DFT-r2SCAN run on Ta at the Σ9 (221)[1-10] symmetric tilt grain boundary in bcc Mo, substituting for Mo 2.3 Å from the boundary plane, one solute atom per 0.89 nm² (remark: this method missed its lab check) finished: impurity segregation energy with respect to the substitutional position in bulk Mo (negative = attractive) = 0.04 eV